First-principles data

With optB88-vdW, we obtain for a neutral vacant Sn site in α-tin monoxide [P4/nmm] (32-atom simulation cell, -0.75% equibiaxial strain parallel to (001)) a density of states within about 0.4 eV of the Fermi energy of 0.118 states/eV per atom.
Calculations on Y2ScTl9 [P-3m1] with MACE-MPA-0 (machine-learned potential) yield an elastic stiffness c44 of 15.88 GPa and a maximum zone-centre vibrational frequency of the computational cell of 112.4 cm^-1.
Calculations on Ni₂Pd(101) [I4/mmm] (7.7 Å slab) with DFT (PBE) yield an E_surf of 1.84 J/m².
Calculations on Ga₉InAl₂Se₃S₉ [P31m] with MACE-MPA-0+D3(BJ) (machine-learned potential) yield a compression modulus of 37 GPa.
With DFT (PBEsol), we obtain for Al₄NiRhRu₂ [Pmm2] a density of states within about 0.4 eV of the Fermi energy of 0.325 states/eV per atom.
With DFT (PBEsol), we obtain for BC8 germanium(110) (4.9 Å film with H-terminated surfaces) a valence band maximum below the vacuum level of 4.83 eV.
Calculations on B2Si13Sn15 [P1] (far pair) with r2SCAN meta-GGA yield a minimum distance between the two boron atoms of 7.157 angstrom.
Calculations on Zn₄CdSTe₄(100) [Imm2] (8.7 Å slab) with DFT (PBE) yield a valence band maximum below the vacuum level of 5.42 eV.
With r2SCAN meta-GGA, we obtain for tetragonal hafnium oxide(100) (3.6 Å slab) an electron affinity of 1.96 eV. Experimentally, HfO2 (phase not stated) has an electron affinity of 2.7 eV.
With MACE-MPA-0+D3(BJ) (machine-learned potential), we obtain for ZnMg₂Be₂O₅ [Imm2] an average volume per atom of 9.6 Å3/atom.
With r2SCAN meta-GGA, we obtain for In₃Al₂ScN₆ [P2/m] a theoretical VBM–CBM gap of 1.47 eV.
Calculations on Hf₂GeSiO₈ [I-4m2] with DFT (PBEsol) yield an a-axis lattice constant of 6.632 angstrom, a cell length c of 6.105 angstrom, a density of 7.243 g cm⁻³, an average nearest-neighbour interatomic distance of 1.761 angstrom and an avg. distance from Ge to its 4 NNs of 1.740 angstrom.